First-principles data

| formula | symmetry | theory | result |
|---|---|---|---|
| LiNbPtZn | F-43m | PET-OMat-S (machine-learned potential) | arithmetic mean of the Voigt and Reuss shear moduli 64.14 GPa; polycrystalline Young's modulus (Hill) 167.4 GPa; elastic stiffness constant C11 183.0 GPa; elastic stiffness constant C12 123.4 GPa; elastic stiffness constant C44 106.4 GPa; Poisson's ratio ν_H in the Hill approximation 0.305 |
| Ca3Cd2Cu2As4 | P-3m1 | PET-OMAD-S (machine-learned potential) | arithmetic mean of the Voigt and Reuss shear moduli 37.10 GPa; polycrystalline Young's modulus (Hill) 92.23 GPa; elastic stiffness constant C11 132.1 GPa; elastic stiffness constant C12 44.00 GPa; elastic stiffness constant C13 32.52 GPa; elastic stiffness constant C33 77.63 GPa |